First-principles data

Tb3Rh7Si4 (space group C2/m, no. 12)
functional: DFT-r2SCAN
remark: 4f moments left out
total magnetic moment per atom: 0.00 Bohr magnetons per atom

angelellite (Fe4O3(AsO4)2)
functional: PBEsol+DMFT at 600 K
fractional character of one magnetic ion type at the poorer band-gap edge from DMFT: 42 %

Hf3AlN (space group Cmcm)
functional: DFT-r2SCAN
E_form: -1.05 eV/atom

Bi2CoMnO6 (space group C2/c, no. 15)
functional: r²SCAN+U
total magnetic moment per atom: 0.60 Bohr magnetons per atom

Ag3Sb (space group Pmmn, no. 59), (012)-oriented surface
functional: DFT-r2SCAN
E_vac − EF: 4.24 eV

CaSiN2 (space group Cmce, no. 64)
functional: DFT-r2SCAN
total magnetic moment per atom: 0.00 Bohr magnetons per atom

MgV2O5 (space group Cmcm, no. 63)
functional: DFT-HSE06
total magnetic moment per atom: 0.00 Bohr magnetons per atom

pyrite-type PbO2
functional: r²SCAN+rVV10
total magnetic moment per atom: 0.00 Bohr magnetons per atom

Ba2CoH6 (space group Fm-3m, no. 225), double counting: fixed, kelvin: 600
functional: r²SCAN+DMFT at 600 K with a fixed double counting
spectral weight on magnetic ions normalised to the total at the poorer edge of the DMFT energy gap, assigned 0 if there is no gap or a broad band sets it: 0.00 %

CsCrF4 (space group P-62m, no. 189)
functional: r²SCAN+U
total magnetic moment per atom: 0.00 Bohr magnetons per atom

Heusler Co2TaAl
functional: the RPA on formation and cohesion (on r²SCAN's orbitals)
RPA atomization energy per atom: 5.33 eV/atom

Zn3MnCr8Se16 (space group R3m, no. 160)
functional: DFT-r2SCAN
total magnetic moment per atom: 1.04 Bohr magnetons per atom

mitscherlichite (K2CuCl4·2H2O)
functional: r²SCAN+rVV10
maximum local moment m_max: 0.67 μB
saturation magnetic polarisation Js: 0.06 T
energy of the lowest non-ferromagnetic order relative to the ferromagnetic state: 1 meV per magnetic atom

L12-ordered Mn3Ir
functional: DFT-r2SCAN
E_form: -0.36 eV/atom

zinc-blende ZnS
functional: HSEsol
computed VBM–CBM gap: 3.29 eV
expt.: band gap 3.6 eV (β, 0 K)

Co3Ga2Ge2 (space group Immm, no. 71), (011)-oriented surface
functional: DFT-r2SCAN
E_vac − EF: 4.67 eV